half-Heusler LiMgP was studied in r²SCAN, where its electronic permittivity by r2SCAN equals 6.18.

Within r²SCAN, AgF2 (I4/mcm) is found to have an electronic permittivity by r2SCAN of 12.73.

CdZnS2 (cadmium zinc sulfide) (Pna2_1) was studied in r²SCAN, where its electronic permittivity by r2SCAN equals 5.44.

TlInBr2 (R-3m) was studied in r²SCAN, where its electronic permittivity by r2SCAN equals 5.37.

Sr(OH)F (Cm) was studied in r²SCAN, where its electronic permittivity by r2SCAN equals 2.59.

Within r²SCAN, KLuP2S6 (Fdd2) is found to have an electronic permittivity by r2SCAN of 3.67.

CsIO4 (I41/a) was studied in r²SCAN, where its electronic permittivity by r2SCAN equals 2.55.

K3As7 (potassium arsenide) (P-1) was studied in r²SCAN, where its electronic permittivity by r2SCAN equals 5.32.

Tl3BiCl6 (P21/c) was studied in r²SCAN, where its electronic permittivity by r2SCAN equals 4.13.

Within r²SCAN, As2SSn (Pmn2_1) is found to have an electronic permittivity by r2SCAN of 14.41.

Within r²SCAN, Br2F4Rb2Te (I4/mmm) is found to have an electronic permittivity by r2SCAN of 2.96.

CsAg3S2 (cesium silver sulfide) (C2/m) was studied in r²SCAN, where its electronic permittivity by r2SCAN equals 6.49.